Simulation summary

Within DFT-r2SCAN, Ruddlesden-Popper Sr2HfO4 in I4/mmm is found to have a field gradient Vzz (Sr) of -7.21 ×10²¹ V/m², a field gradient's asymmetry (Sr) of 0.00, a quadrupole coupling size (Sr) of 53.1 MHz, a highest NQR line (Sr) of 8.86 MHz, a field gradient Vzz (Hf) of 3.07 ×10²¹ V/m² and a field gradient's asymmetry (Hf) of 0.00. Within DFT-r2SCAN, tetragonal Mg2HfPd3 in P4/mmm is found to have a width of hyperbolic range of 0.00 eV and a mean interband ε2 from 800 to 2500 nm of 29. tetragonal BaAg4Sb2 in P42/mnm was studied in DFT-r2SCAN, where its electrons per atom (filled shells, Sb 5p) equals 4.3 and its band centre from the Fermi level (filled shells, Sb 5p) equals -2.54 eV. tetragonal Rb2Ca2SbP in P4mm was studied in r2SCAN+rVV10, where its electron mass (in the ab plane) equals 0.29 m_e and its electron mass (along c) equals 0.38 m_e.